Formula & Case & Theory & Remark & Ru 3d5/2 XPS peak position on a Fermi-referenced binding-energy scale calibrated with one measured line [eV] & Ru 3d5/2 core-level shift with respect to the substrate line [eV] & ΔBE_initial(Ru 3d5/2) vs. substrate peak [eV] & Ru 3d5/2 XPS shift due to final-state effects, measured from the substrate's own peak [eV] \\
\hline
Ru(0001) surface with a 1/4 ML p(2×2) oxygen adlayer in hcp hollow sites & surface Ru atom (bonded to 9 Ru, and to N of the adsorbate; 1.1 Å below the adsorbate-free surface's top heavy atom; one of 2 alike) beside intact adsorbed Sn(NMe2)4, coverage 0.99 per nm² & r2SCAN ΔSCF on r2SCAN+rVV10 geometries & its lab check passed, but had no case like this; at best metastable, as a reacted form is lower; a bond of the surface opens & 279.79 & -0.21 & -0.15 & -0.06 \\